Calculated properties

formula; symmetry; system; experiment; functional; remark; result
Mn6BGe2; P-62m; neutral missing manganese atom (14-fold site), 27-atom cell, μ_i = μ_i(pure element); -; DFT-PBEsol; doubtful; formation energy 1.98 eV
Mn3Si; Fm-3m; -; ordered moment = 0.2 μB (Heusler type, for Mn, Mn II site, approximate); DFT-PBEsol; doubtful; "D(E) averaged from about 0.4 eV below to about 0.4 eV above E_F 0.956 states/eV per atom; spin polarization around the Fermi energy 64.94 %; largest on-site spin moment 2.203 μ_B"
Mn4NbTi3; Pmmm; -; -; HISS+SOC; -; D(E) averaged from about 0.4 eV below to about 0.4 eV above E_F 0.824 states/eV per atom
A15 V3Pt; Pm-3n; Ta substituting for V, 1 in 24; -; DFT-r2SCAN; -; "a-axis lattice constant 4.802 Å; mean distance between the dopant and its 14 nearest neighbours 2.826 Å; ΔV_atom/V_atom 1.183 %"
SnInHf4 (101); P4/mcc; thickness t = 6.5 Å; -; DFT-PBEsol; -; γ_surf 1.63 J/m²
Ni3Rh4Ge (100); I4/mmm; thickness t = 5.7 Å; -; DFT-r2SCAN; -; "D(E) averaged from about 0.2 eV below to about 0.2 eV above E_F 1.002 states/eV per atom; spin polarization around the Fermi energy -46.50 %; largest on-site spin moment 1.145 μ_B"
AcHO2 (100); P21; thickness t = 4.2 Å; -; HISS; -; E_vac − E_CBM 1.10 eV
Al2Sr3Ge4; C2/m; -; -; MACE-MPA-0+D3(BJ) (machine-learned potential); -; volume 23.9 Å3/atom
D019 Ir3Mo; -; substitutional copper on the iridium site, 1-in-18 replacement; -; DFT-r2SCAN; -; D(E) averaged from about 0.4 eV below to about 0.4 eV above E_F 0.621 states/eV per atom
Cr2V3 (001); I4/mmm; thickness t = 14.5 Å; -; DFT-HSE06; doubtful: it includes the strain energy of another functional's geometry; γ_surf 2.60 J/m²
CuPtF6; R-3; (10-10) surface, 5.8 Å film; -; DFT (LDA); -; largest on-site spin moment 0.779 μ_B
TlSr; -; film with its surfaces parallel to the (110) planes, about 8 Å thick, with barium in place of the outermost strontium; -; DFT (LDA); -; work function φ 3.13 eV